| formula | space group | functional | result | observed |
|---|---|---|---|---|
| chalcopyrite SnBeAs2 | - | DFT (r2SCAN) | volumetric mass density 5.18 g cm⁻³; formation energy with respect to competing phases -73 meV/atom; cohesive energy (E_coh) 3.45 eV atom⁻¹ | - |
| Ta4Hf4Si9P3S4 | No. 99 | DFT (r2SCAN) | volumetric mass density 8.32 g cm⁻³; formation energy with respect to competing phases 37 meV/atom; cohesive energy (E_coh) 5.96 eV atom⁻¹; DOS at EF 0.17 per eV per atom | - |
| Li2ThO3 | Cmmm | DFT (r2SCAN) | volumetric mass density 5.98 g cm⁻³; formation energy with respect to competing phases 127 meV/atom; cohesive energy (E_coh) 5.90 eV atom⁻¹ | - |
| Al13Pd7 | No. 156 | DFT (r2SCAN) | volumetric mass density 5.65 g cm⁻³; formation energy with respect to competing phases 13 meV/atom; cohesive energy (E_coh) 4.47 eV atom⁻¹; DOS at EF 0.20 per eV per atom | - |
| Mg3SiTe | No. 166 | r2SCAN+rVV10 | volumetric mass density 2.95 g cm⁻³; formation energy with respect to competing phases 36 meV/atom; cohesive energy (E_coh) 3.05 eV atom⁻¹ | - |
| Cr2NbO6 | P42/mnm | DFT (r2SCAN) | volumetric mass density 5.23 g cm⁻³; formation energy with respect to competing phases 17 meV/atom; cohesive energy (E_coh) 5.91 eV atom⁻¹; DOS at EF 0.22 per eV per atom | - |
| ScMgLaSrLi2N4 | No. 4 | DFT (r2SCAN) | volumetric mass density 4.21 g cm⁻³; formation energy with respect to competing phases 32 meV/atom; cohesive energy (E_coh) 4.50 eV atom⁻¹ | - |
| CuLaSi | No. 109 | DFT (r2SCAN) | volumetric mass density 5.97 g cm⁻³; formation energy with respect to competing phases 22 meV/atom; cohesive energy (E_coh) 4.81 eV atom⁻¹; DOS at EF 0.67 per eV per atom | - |
| Al2Mg15LiTe18 | No. 2 | DFT (r2SCAN) | volumetric mass density 3.72 g cm⁻³; formation energy with respect to competing phases 38 meV/atom; cohesive energy (E_coh) 3.06 eV atom⁻¹ | - |
| HfTiNb2C4 | Cmmm | DFT (r2SCAN) | volumetric mass density 8.48 g cm⁻³; formation energy with respect to competing phases 17 meV/atom; cohesive energy (E_coh) 7.64 eV atom⁻¹; DOS at EF 0.29 per eV per atom | - |
| Ca2EuB2O6 | No. 15 | DFT (r2SCAN) | volumetric mass density 4.33 g cm⁻³; formation energy with respect to competing phases 8 meV/atom; cohesive energy (E_coh) 6.36 eV atom⁻¹ | - |
| WAg2S4 | No. 121 | DFT (r2SCAN) | volumetric mass density 4.91 g cm⁻³; formation energy with respect to competing phases 63 meV/atom; cohesive energy (E_coh) 4.03 eV atom⁻¹ | - |
| TiRu2Sb | No. 139 | r2SCAN-L | volumetric mass density 9.90 g cm⁻³; DOS at EF 0.43 per eV per atom | - |
| YRb3TeO6 | No. 167 | DFT-PBEsol | volumetric mass density 4.73 g cm⁻³; formation energy with respect to competing phases 19 meV/atom | - |
| GaMgAsS | No. 160 | r2SCAN+rVV10 | volumetric mass density 3.67 g cm⁻³; formation energy with respect to competing phases 110 meV/atom; cohesive energy (E_coh) 3.71 eV atom⁻¹ | - |
| Pt3Si | No. 63 | DFT (r2SCAN) | volumetric mass density 16.52 g cm⁻³; cohesive energy (E_coh) 6.01 eV atom⁻¹; DOS at EF 0.362 per eV per atom | Pt3Si (α, low-temperature, GePt3 type, C2/m): density 17.56 g/cm³ |
| CaCu3O4 | Pm-3n | DFT (r2SCAN) | volumetric mass density 5.74 g cm⁻³; formation energy with respect to competing phases -13 meV/atom; cohesive energy (E_coh) 4.54 eV atom⁻¹ | - |
| InAg2Y2 | No. 127 | DFT (r2SCAN) | volumetric mass density 7.09 g cm⁻³; formation energy with respect to competing phases 8 meV/atom; cohesive energy (E_coh) 3.71 eV atom⁻¹; DOS at EF 0.78 per eV per atom | - |
| YZrCo2 | Amm2 | DFT-PBEsol | volumetric mass density 7.13 g cm⁻³; formation energy with respect to competing phases 85 meV/atom; DOS at EF 0.74 per eV per atom | - |
| Ni21Cd5In9Sb7 | P-6 | DFT (r2SCAN) | volumetric mass density 8.55 g cm⁻³; formation energy with respect to competing phases 14 meV/atom; cohesive energy (E_coh) 3.57 eV atom⁻¹; DOS at EF 0.49 per eV per atom | - |
| Ba2HoTaO6 | Fm-3m | hybrid DFT (HSE06) | volumetric mass density 7.95 g cm⁻³; formation energy with respect to competing phases -65 meV/atom | - |
| Co2La4LiNaO12 | No. 14 | DFT (r2SCAN) | volumetric mass density 6.33 g cm⁻³; formation energy with respect to competing phases 25 meV/atom; cohesive energy (E_coh) 5.63 eV atom⁻¹ | - |
| CaNdRu2Al2B | I4mm | DFT (r2SCAN) | volumetric mass density 5.49 g cm⁻³; formation energy with respect to competing phases 46 meV/atom; DOS at EF 0.34 per eV per atom | - |
| PbSrRb2F6 | No. 14 | r2SCAN+U | volumetric mass density 4.70 g cm⁻³; formation energy with respect to competing phases 37 meV/atom | - |